Calculated properties

| crystal | space group | case | method | remark | result |
|---|---|---|---|---|---|
| cubic Li3Bi | Fm-3m, cubic | (001) in-plane biaxial strain of +1.2% | PBE+D3(BJ) | - | elastic strain energy 0.566 meV atom⁻¹; mean in-plane stress σ∥ (positive = tensile) 0.575 GPa |
| Co5 Pd1 | P-6m2, hexagonal | +2.4% equibiaxial strain in (11-20), other strain components zero | DFT (PBE) | doubtful | elastic strain energy 17.35 meV atom⁻¹ |
| S1 Si1 Zr1 | P4/nmm, tetragonal | under uniaxial strain of +1.6% in the [100] direction | r2SCAN meta-GGA | - | elastic strain energy 3.054 meV atom⁻¹; uniaxial tensile stress (negative in compression) 3.595 GPa |
| ordered Ge0.75Si0.25 | R3m, rhombohedral | -3% equibiaxial strain in (10-10), other strain components zero | GFN1-xTB (tight binding) | - | elastic strain energy 25.25 meV atom⁻¹; mean in-plane stress σ∥ (positive = tensile) -6.091 GPa |
| ordered K0.5Rb0.5AuO2 | Amm2, orthorhombic | (001) in-plane biaxial strain of -1% | DFT (PBEsol) | - | elastic strain energy 1.416 meV atom⁻¹; mean in-plane stress σ∥ (positive = tensile) -0.898 GPa |
| Pt3 Se10 Ti2 | P-3m1, trigonal | (0001) in-plane biaxial strain of +1.2% | PBE+D3(BJ) | - | elastic strain energy 2.874 meV atom⁻¹; mean in-plane stress σ∥ (positive = tensile) 1.872 GPa |
| S4 Sn1 Zr1 | - | 2D form, +0.8% in-plane uniaxial strain perpendicular to the shortest lattice vector | r2SCAN meta-GGA | - | elastic strain energy 0.434 meV atom⁻¹; uniaxial stress (tension positive) 0.486 N/m |
| Bi3 Se2 Te1 | P-3m1, trigonal | (0001) in-plane biaxial strain of +3% | PBE+D3(BJ) | - | elastic strain energy 11.30 meV atom⁻¹; mean in-plane stress σ∥ (positive = tensile) 1.998 GPa |
| Ag1 Na1 O6 Rb2 Ti2 | C2, monoclinic | [001], [010] shear strain component = +4.5% | r2SCAN meta-GGA | - | elastic strain energy 2.382 meV atom⁻¹; σ_shear 1.169 GPa |
| Mg2 O3 Zn1 | C2/m, monoclinic | (001) in-plane biaxial strain of -2% | DFT (PBEsol) | - | elastic strain energy 8.577 meV atom⁻¹; mean in-plane stress σ∥ (positive = tensile) -7.264 GPa |
| ordered Cd0.5Zn0.5Se0.5Te0.5 | R3m, rhombohedral | under uniaxial strain of +1% in the [1-100] direction | DFT (PBEsol) | - | elastic strain energy 0.413 meV atom⁻¹; uniaxial tensile stress (negative in compression) 0.557 GPa |
| RuCo2NiSi8 | P2/m | +0.5% biaxial strain in the (001) plane | DFT (PBEsol) | - | elastic strain energy 0.500 meV atom⁻¹; mean in-plane stress σ∥ (positive = tensile) 1.398 GPa |
| Ni1 Pt3 Si4 | Pm, monoclinic | (001) in-plane biaxial strain of -1.2% | MACE-MPA-0 (machine-learned potential) | - | elastic strain energy 3.272 meV atom⁻¹; mean in-plane stress σ∥ (positive = tensile) -3.064 GPa |
| CdSnO3 | R32 | +3% biaxial strain in the (11-20) plane | MACE-MPA-0 (machine-learned potential) | - | elastic strain energy 13.11 meV atom⁻¹; mean in-plane stress σ∥ (positive = tensile) 5.057 GPa |
| ordered NaTa0.5Nb0.5O3 | R3, rhombohedral | (0001) in-plane biaxial strain of +2% | DFT (PBEsol) | - | elastic strain energy 6.790 meV atom⁻¹; mean in-plane stress σ∥ (positive = tensile) 4.706 GPa |
| ordered Cd0.25Zn0.75Se0.125S0.625Te0.25 | Cmm2, orthorhombic | (001) in-plane biaxial strain of +2% | Stillinger-Weber (force field) | - | elastic strain energy 7.010 meV atom⁻¹; mean in-plane stress σ∥ (positive = tensile) 2.310 GPa |
| CoNi3Si8 | Pmmm | +2% biaxial strain in the (001) plane | GFN1-xTB (tight binding) | - | elastic strain energy 4.981 meV atom⁻¹; mean in-plane stress σ∥ (positive = tensile) 2.546 GPa |
| Al5 As3 Ga1 P3 | P3m1, trigonal | +2% equibiaxial strain in (0001), other strain components zero | PET-OMat-S (machine-learned potential) | - | elastic strain energy 9.607 meV atom⁻¹; mean in-plane stress σ∥ (positive = tensile) 3.327 GPa |
| Mg2CdZn5Se8 | R3m | -3% biaxial strain in the (0001) plane, other dimensions held | CHGNet 0.3.0 (machine-learned potential) | - | elastic strain energy 15.08 meV atom⁻¹; mean in-plane stress σ∥ (positive = tensile) -3.604 GPa |
| NbSbO5 | Cc | -2.4% biaxial strain in the (001) plane, other dimensions held | DFT (PBE) | - | elastic strain energy 15.00 meV atom⁻¹; mean in-plane stress σ∥ (positive = tensile) -8.130 GPa |
| ordered YIn0.5Ga0.5O3 | P-6m2, hexagonal | under uniaxial strain of +2% in the [11-20] direction | MACE-MPA-0 (machine-learned potential) | - | elastic strain energy 2.300 meV atom⁻¹; uniaxial tensile stress (negative in compression) 2.669 GPa |
| Ba2Cu2PSb | P-6m2 | +1% biaxial strain in the (0001) plane | PET-OMAD-S (machine-learned potential) | - | elastic strain energy 1.520 meV atom⁻¹; mean in-plane stress σ∥ (positive = tensile) 0.940 GPa |
| Cl3 Cs1 Cu2 | Cmcm, orthorhombic | (001) in-plane biaxial strain of +3% | SevenNet-l3i5 (machine-learned potential) | - | elastic strain energy 2.152 meV atom⁻¹; mean in-plane stress σ∥ (positive = tensile) 0.421 GPa |
| InAlO3 | R32 | +3% uniaxial strain along [1-100], other dimensions held | SevenNet-0 (machine-learned potential) | - | elastic strain energy 8.685 meV atom⁻¹; uniaxial tensile stress (negative in compression) 8.277 GPa |